Within dielectric-dependent PBE0, a-Ba0.6In0.4O1.2 on 4H-SiC (remark: a learned potential made the glass) is found to have a calculated forbidden gap width of the dielectric of 3.709 eV.